First-principles data

| crystal | space group | method | result |
|---|---|---|---|
| Ba2SbBr | C2/c | r2SCAN+rVV10 | distance between the nearest barium and antimony atoms 3.39 angstrom; distance between the nearest barium and bromine atoms 3.48 angstrom |
| La2Ni3RhSn4 | P-4m2 | r²SCAN | distance between the nearest nickel and tin atoms 2.53 angstrom; distance between the nearest rhodium and tin atoms 2.62 angstrom; distance between the nearest lanthanum and tin atoms 3.37 angstrom |
| La2Pt9Ga16 | Immm | r²SCAN | distance between the nearest platinum and gallium atoms 2.49 angstrom; distance between the nearest lanthanum and gallium atoms 3.24 angstrom |
| EuZnIO6 | P312 | r²SCAN | distance between the nearest iodine and oxygen atoms 1.88 angstrom; distance between the nearest zinc and oxygen atoms 2.08 angstrom; distance between the nearest europium and oxygen atoms 2.36 angstrom |
| CoO(SO4) | C2/c | r2SCAN+U | distance between the nearest sulfur and oxygen atoms 1.46 angstrom; distance between the nearest cobalt and oxygen atoms 1.75 angstrom |
| Li2SrNpCl8 | P2/m | r2SCAN+U | distance between the nearest lithium and chlorine atoms 2.38 angstrom; distance between the nearest neptunium and chlorine atoms 2.56 angstrom; distance between the nearest strontium and chlorine atoms 2.82 angstrom |
| V3CrPt12 | P4/mmm | r²SCAN | distance between the nearest vanadium and platinum atoms 2.70 angstrom; Pt–Pt nearest-neighbor distance 2.74 angstrom; distance between the nearest chromium and platinum atoms 2.75 angstrom |
| NaLi2BeF6 | C2/c | r²SCAN | distance between the nearest beryllium and fluorine atoms 1.54 angstrom; distance between the nearest lithium and fluorine atoms 1.81 angstrom; distance between the nearest sodium and fluorine atoms 2.32 angstrom |
| CsPa(AsO4)2 | P-3m1 | r²SCAN | distance between the nearest arsenic and oxygen atoms 1.63 angstrom; distance between the nearest protactinium and oxygen atoms 2.15 angstrom; distance between the nearest cesium and oxygen atoms 3.39 angstrom |
| C4H6N3NaO6 | P21/c | r2SCAN+rVV10 | distance between the nearest oxygen and hydrogen atoms 0.97 angstrom; distance between the nearest nitrogen and hydrogen atoms 1.06 angstrom; distance between the nearest carbon and oxygen atoms 1.22 angstrom; N–N nearest-neighbor distance 1.31 angstrom; distance between the nearest carbon and nitrogen atoms 1.34 angstrom; distance between the nearest sodium and oxygen atoms 2.34 angstrom |
| TaPdPt6 | P4/mmm | r²SCAN | Pt–Pt nearest-neighbor distance 2.75 angstrom; distance between the nearest tantalum and platinum atoms 2.76 angstrom; distance between the nearest palladium and platinum atoms 2.80 angstrom |
| Cd5Mn3Cl16 | Cm | r2SCAN+U+rVV10 | distance between the nearest manganese and chlorine atoms 2.54 angstrom; distance between the nearest cadmium and chlorine atoms 2.60 angstrom |